Computed values

LaAu2Pt3 (Cmmm)
functional: DFT-PBEsol
enthalpy of formation: -0.61 eV per atom

half-Heusler MgCuSb (F$\bar{4}$3m, No. 216)
functional: MN15-L
calculated VBM–CBM gap: 0.00 eV

TaBiO$_{5}$ (C2/c, No. 15), using the VBiO$_{5}$ cell parameters
functional: DFT-HSE06
calculated VBM–CBM gap: 2.64 eV

La$_{2}$NiC$_{2}$ (I4/mmm, No. 139)
functional: DFT-HSE06
min. optical phonon freq. at Γ (imag. as negative): 77.55 cm⁻¹

In$_{3}$BN$_{2}$P$_{2}$ (P$\bar{4}$m2, No. 115), -0.75% biaxial strain parallel to (001)
functional: DFT-PBEsol
density of states N(E) averaged over approximately E$_{F}$ ± 0.2 eV: 0.131 states/eV per atom
strain energy: 0.965 meV per atom
average in-plane stress (tensile positive): -1.181 GPa

CaLaPdAg (Amm2)
functional: MACE-MPA-0 (machine-learned potential)
Voigt–Reuss–Hill shear modulus: 19.08 GPa
Hill-averaged Young's modulus: 50.62 GPa
VRH Poisson's ratio: 0.327
longitudinal sound velocity v$_{l}$ (polycrystalline): 3.464 km s⁻¹
speed of sound (shear waves, polycrystal): 1.757 km s⁻¹
elastic Debye temperature θ$_{D}$: 196.8 K

HfTiN$_{2}$S (I4mm, No. 107)
functional: DFT-r2SCAN
volume per atom: 18.3 Å³/atom

CdMg$_{2}$OTe$_{2}$ (C222, No. 21)
functional: DFT-HSE06
remark: without LO-TO splitting
maximum zone-center phonon frequency (no LO-TO splitting): 348 cm⁻¹

MgNbRuNi (F$\bar{4}$3m, No. 216)
functional: DFT-r2SCAN
intrinsic resistivity at 300 K: 30.6 μΩ·cm

CsKIn2Cl6 (R3)
functional: r²SCAN+D3(BJ)-ATM
directionally averaged hole effective mass (harmonic mean): 1.177 m₀
highest Γ-point phonon frequency of the simulation cell: 264.3 cm⁻¹

Ti$_{2}$InN (C2/m, No. 12)
functional: DFT-PBEsol
volume per atom: 14.1 Å³/atom

BaSr2MgO (P4/mmm)
functional: DFT-PBEsol
density of states N(E) averaged over approximately E$_{F}$ ± 0.2 eV: 0.612 states/eV per atom

Tl$_{3}$GaO$_{4}$Cl$_{4}$ (Fmm2, No. 42)
functional: SCAN+rVV10
directionally averaged hole effective mass (harmonic mean): 1.818 m₀
energy relative to the composition-weighted average of TlOCl and GaOCl in their Pmmn forms: 24.97 meV per atom

Pt$_{4}$AgCu$_{5}$ (Pmmm, No. 47)
functional: MS-PBEl
density of states N(E) averaged over approximately E$_{F}$ ± 0.4 eV: 0.845 states/eV per atom

Pt4TiGa3Ge4 (P-43m)
functional: DFT (LDA)
density of states N(E) averaged over approximately E$_{F}$ ± 0.4 eV: 0.376 states/eV per atom

Zn$_{2}$SnGeN$_{4}$ (I$\bar{4}$, No. 82)
functional: PBEsol+D3(BJ)
electron effective mass m*: 0.11 m₀

Sc2ZrGa (Pmm2)
functional: OFR2
density of states N(E) averaged over approximately E$_{F}$ ± 0.2 eV: 0.893 states/eV per atom
mean carrier speed at the Fermi energy: 2.492 10⁵ m/s

SrCa$_{2}$Si (P4/mmm, No. 123), using the SrCa$_{2}$Ga cell parameters
functional: DFT-r2SCAN
mean nearest-neighbour distance: 3.316 Å
average nearest-neighbor distance at the 8-coordinate Si site: 3.160 Å

Y$_{2}$Mn$_{2}$CSi$_{2}$ (C2/m, No. 12), under an applied pressure of 1.5 GPa
functional: DFT-r2SCAN
min. optical phonon freq. at Γ (imag. as negative): 148.5 cm⁻¹

LiRhTe$_{2}$ (P$\bar{3}$m1, No. 164)
functional: DFT-PBEsol
remark: without LO-TO splitting
maximum zone-center phonon frequency (no LO-TO splitting): 321 cm⁻¹

BaSrH$_{3}$I (C2/m, No. 12)
functional: PET-OMat-S (machine-learned potential)
enthalpy of formation: -0.91 eV per atom

TiVS$_{2}$Te$_{2}$ (P$\bar{6}$m2, No. 187), using the TiMoS$_{2}$Te$_{2}$ cell parameters
functional: PBEsol+DMFT
maximum long-time d-shell magnetic moment in the paramagnetic phase: 0.747 μ_B
maximum instantaneous local moment of a d shell: 2.003 μ_B
QP mass enhancement: 1.567

MnCoNi$_{3}$ (Cm, No. 8)
functional: DFT-PBEsol
density of states N(E) averaged over approximately E$_{F}$ ± 0.4 eV: 1.466 states/eV per atom
degree of spin polarisation around E$_{F}$: -27.47 %
maximum local spin moment: 1.652 μ_B

LaNiAl3 (I4mm)
functional: PET-OMat-S (machine-learned potential)
incompressibility: 82 GPa